Computed values

compound; space group; functional; result
Y2CF2; P-3m1, No. 164; r2SCAN+rVV10; formation energy from the elements -2.74 eV/atom
KCsO; P4/nmm, No. 129; r2SCAN; "calculated density 4.27 g/cm³; signed distance to the hull of all other phases (positive above) 32 meV atom⁻¹; atomization energy per atom 2.57 eV/atom"